We ran r2SCAN+rVV10 on (001)-oriented polar orthorhombic ZrO2 (space group Pca2_1) between short-circuited (110)-oriented tungsten electrodes (8 cation planes thick, bcc W strained to fit the film, abrupt single-domain model, polarization counted from cubic fluorite, with 1/2 O added and 1/2 H added for each outermost cation at its top interface, polarized away from the top interface, at the interface that the polarization points away from) (remark: not checked against measurements) and found that its 2D density of H(film)···W(electrode) close contacts is 8.8 per nm², its shortest distance from a film hydrogen atom to an electrode tungsten atom is 1.81 Å, its avg. contact length, film H to electrode W is 1.93 Å, its 2D density of O(film)···W(electrode) close contacts is 23.8 per nm², its shortest distance from a film oxygen atom to an electrode tungsten atom is 1.98 Å and its avg. contact length, film O to electrode W is 2.14 Å.